Computed values

Crystal; Symmetry; Case; experiment; Functional; Remark; Result
K2Li3FeS4; C222; -; -; r²SCAN; -; enthalpy of formation -1.32 eV per atom
Co3Mn4S6Br2; P-4m2; -; -; r2SCAN+rVV10; -; atomic volume 21.2 Å³ per atom
NiP2; Pnma; -; NiP2 (monoclinic, C2/c): band gap = 0.5 eV (polycrystal, thermal gap, extrapolated to 0 K, resistivity versus temperature); PBE; -; theoretical energy band gap 0.00 eV
RbNiSnO4; P2_1/m; -; -; r²SCAN; -; "ρ_calc 5.09 g/cm^3; energy above the lowest-energy combination of other phases 38 meV atom⁻¹; cohesive energy 4.41 eV per atom"
VI2Br; Cmcm; -; -; r2SCAN+rVV10; -; enthalpy of formation -0.83 eV per atom
NiAs-type ScTe; P6_3/mmc; -; -; r²SCAN; -; magnetic moment 0.00 μB per atom
NbMo; Cmmm; -; -; r²SCAN; -; "ρ_calc 9.41 g/cm^3; energy above the lowest-energy combination of other phases 49 meV atom⁻¹; cohesive energy 6.11 eV per atom; N(EF) 0.59 per eV per atom"
Ti2Sb; I4/mmm; -; -; PBE; -; enthalpy of formation -0.47 eV per atom
LiSiBO4; I-4; start: r²SCAN; -; G0W0@r2SCAN; -; "smallest direct quasiparticle gap from G0W0 on top of r2SCAN 10.91 eV; lowest direct bandgap relative to the fundamental bandgap (one-shot GW from r2SCAN) 0.57 eV"
LiMgBN2; I-4m2; -; -; r²SCAN; -; magnetic moment 0.00 μB per atom
PaO2F; Cmcm; -; -; r2SCAN+rVV10; -; enthalpy of formation -3.86 eV per atom
CrRhPt2; P4/mmm; -; -; r²SCAN; the magnetic order is undecided; "largest local moment 2.90 μB; saturation magnetic polarisation Js 0.48 T; modulus of the electron spin polarization P(EF) 39 %; FM stabilisation energy against the most favourable competing order 3 meV per magnetic atom"
Sr2EuPbO; P4/mmm; -; -; r2SCAN+rVV10; -; "shear modulus 40.7 GPa; Young modulus 96 GPa"
Li2ZnTiO4; P4/nmm; -; -; r²SCAN; -; "ρ_calc 4.41 g/cm^3; energy above the lowest-energy combination of other phases 63 meV atom⁻¹; cohesive energy 5.08 eV per atom"
CdSi2S5; C2; -; -; HSEsol; -; magnetic moment 0.00 μB per atom
Ca2Co2Si; C2/c; no spin; -; r²SCAN; -; "ρ_calc 4.17 g/cm^3; cohesive energy 3.73 eV per atom; N(EF) 0.69 per eV per atom"